Calculations on CuMg14AlO16 (copper magnesium aluminum oxide) (No. 47) with r2SCANh yield a magnetic moment of 0.00 μB/atom.
With r2SCAN+rVV10, we obtain for Ca2WO5 (calcium tungsten oxide) (No. 62) a magnetic moment of 0.00 μB/atom.
Calculations on Ag16 Pd1 Se8 Sn7 Te16 (No. 6) with r2SCAN+rVV10 yield a magnetic moment of 0.00 μB/atom.
With r2SCAN+rVV10, we obtain for ZrIn31Sn16S16 (zirconium indium tin sulfide) (No. 3) (remark: the magnetic order is undecided) a magnetic moment of 0.01 μB/atom.
Calculations on CeRhCd (Cmcm) with DFT (r2SCAN) (remark: the magnetic order is undecided) yield a magnetic moment of 0.00 μB/atom.
Calculations on LiPd2Be (Fm-3m) with DFT (r2SCAN) yield a magnetic moment of 0.00 μB/atom.
With DFT (r2SCAN), we obtain for the Li-Ba-Pt compound Li2BaPt3 (No. 191) a magnetic moment of 0.00 μB/atom.
Calculations on Cl4 Cs6 O1 (No. 167) with DFT (r2SCAN) yield a magnetic moment of 0.00 μB/atom.
Calculations on KBa2As5 (potassium barium arsenide) (No. 36) with r2SCAN+rVV10 yield a magnetic moment of 0.00 μB/atom.
Calculations on Ca7MgPt24O48 (calcium magnesium platinum oxide) (No. 65) with DFT (r2SCAN) yield a magnetic moment of 0.00 μB/atom.
Calculations on La8Cu7MnO24 (Pm-3m) with r2SCAN+U yield a magnetic moment of 0.05 μB/atom.
With DFT (r2SCAN), we obtain for Ba24NbMo7O48 (P1) (remark: the magnetic order is undecided) a magnetic moment of 0.01 μB/atom.
Calculations on Cs2HfO3 (Cmc21) with DFT (r2SCAN) yield a magnetic moment of 0.00 μB/atom.
Calculations on ScAl3N4 (scandium aluminum nitride) (No. 38) with r2SCAN+rVV10 yield a magnetic moment of 0.00 μB/atom.
With r2SCAN+D4, we obtain for Sb2Te3 (P-3m1) a magnetic moment of 0.00 μB/atom.
With DFT (r2SCAN), we obtain for Bi3 Li3 O10 Si2 (No. 7) a magnetic moment of 0.00 μB/atom.